Computed values

cubic PbS(100) grown on orthorhombic MoO3(100) by r2SCAN+rVV10 -> separation work 0.364 J/m2, shortest film–substrate distance 2.74 Å, interface dipole barrier -2.03 eV
tetragonal LiOH(001) grown on orthorhombic AlInN2(100) [wurtzite (11-20)] by r2SCAN+rVV10 -> separation work 1.67 J/m2, shortest film–substrate distance 1.02 Å, interface dipole barrier -3.83 eV
cubic Na2Se(111) grown on cubic CdS(111)B, fit 3 by r2SCAN+rVV10 -> separation work 0.924 J/m2, shortest film–substrate distance 2.65 Å, interface dipole barrier -1.37 eV
cubic KCl(100) grown on cubic Mg2Ge(110) by r2SCAN+rVV10 -> separation work 0.444 J/m2, shortest film–substrate distance 2.61 Å, interface dipole barrier -2.37 eV